DFT results

MgZn2S3 (No. 44) by the study of doping limits (r2SCAN, against HSE06's band edges) → p-type doping limit relative to the valence band maximum 0.00 eV, n-type doping limit below the conduction band minimum 0.15 eV, larger of the doping-limit offsets EC − E_lim(n) and E_lim(p) − EV 0.15 eV
GdBiO3 (No. 148), (0001) face by r2SCAN meta-GGA → surface energy per unit area 0.24 J/m²
C3H3O3N7 (P-1) by r2SCAN+rVV10 → bulk modulus B 16 GPa
RbKCO3 (No. 15), (001) face by r2SCAN meta-GGA (remark: may be polar) → surface energy per unit area 0.61 J/m²
ZrTaOs (No. 74), (211) face by r2SCAN meta-GGA → surface energy per unit area 2.62 J/m²
V2C (Pbcn), interstitial S by r2SCAN meta-GGA → Δμ_tot of the cell upon incorporation of a single S atom 0.00 μ_B
NaLuCl4 (No. 60) by PBEsol, at the ground state's structure → estimated energy of the trivalent cerium 5d state below the bottom of the conduction band 1.52 eV
SrHg7Zn8S16 (No. 1) by r2SCANh → mean atomic volume 23.0 A^3/atom
KPt2Te3 (R-3m) by r2SCAN+rVV10 → bulk modulus B 31 GPa
CeNi2Si3 (No. 139) by r2SCAN meta-GGA → theoretical density 6.15 g/cm^3, decomposition energy (negative if stable) 60 meV atom⁻¹, E_coh 5.22 eV atom⁻¹, density of states at the Fermi level 0.45 per eV per atom
Mg2Au3 (I4/mmm), (211) surface by r2SCAN meta-GGA → work function 4.02 eV
V4AlC3 MAX phase (P63/mmc) by r2SCAN, for its lowest face → E_surf 2.14 J/m², workfunction ϕ 4.25 eV
Sc5Ga2Sb (No. 63) by r2SCAN+rVV10 → shear modulus G 60 GPa, elastic modulus 145 GPa
mullite-type SmMn2O5, (100) face by r2SCAN+U → H2O adsorption energy at a metal or metalloid cation site -1.24 eV, CO adsorption energy at a metal or metalloid cation site -0.44 eV, cation-site adsorption energy of CO relative to that of H2O 0.80 eV
CaSb2Te4 (R-3m), neutral Te vacancy, Te-rich by r2SCAN+rVV10 → formation enthalpy 2.07 eV
LaPd2Si2 (No. 139) by r2SCAN meta-GGA → formation enthalpy -0.96 eV atom⁻¹